{"compound": "aqueous conversion of [NbO(OH)4(H2O)]⁻ (octahedral, singlet) to [NbO(OH)4]⁻ (square pyramidal, singlet)", "system": "any H2O consumed or released counted as liquid water", "method": "ωB97M-V/SMD//B3LYP-D4 with 12 explicit outer waters and a learned potential's vibrations", "remark": "not checked against measurements; unsure by about 10 kJ/mol", "ΔG°(25 °C) [kJ mol⁻¹]": 17.0}